Computed values

K<sub>3</sub>As<sub>2</sub>Br<sub>6</sub>Cl<sub>3</sub> (P-3m1) | r2SCAN+rVV10 shifted to the HSE06 gap | refractive index in the long-wavelength limit: 2.16 | ε<sub>∞</sub>: 4.67 | refractive index n (λ = 589 nm): 2.35 | birefringence in the long-wavelength limit: 0.032 | Δn(589 nm): 0.028 | threshold energy for direct absorption of 1 per micrometer: 2.67 eV
BiGaV<sub>2</sub>O<sub>8</sub> (P-3m1) | r2SCAN shifted to the HSE06 gap | refractive index in the long-wavelength limit: 2.12 | ε<sub>∞</sub>: 4.51 | refractive index n (λ = 589 nm): 2.20 | birefringence in the long-wavelength limit: 0.069 | Δn(589 nm): 0.054 | constringence: 21
Cs2ZrMo3O12 (C2/c) | r2SCAN shifted to the HSE06 gap | refractive index in the long-wavelength limit: 1.84 | ε<sub>∞</sub>: 3.40 | refractive index n (λ = 589 nm): 1.89 | birefringence in the long-wavelength limit: 0.055 | Δn(589 nm): 0.059 | constringence: 29
C<sub>6</sub>H<sub>8</sub>GdNO<sub>9</sub>S (P-1) | r2SCAN+rVV10 shifted to the HSE06 gap | refractive index in the long-wavelength limit: 1.69 | ε<sub>∞</sub>: 2.85 | refractive index n (λ = 589 nm): 1.73 | birefringence in the long-wavelength limit: 0.254 | Δn(589 nm): 0.293 | constringence: 23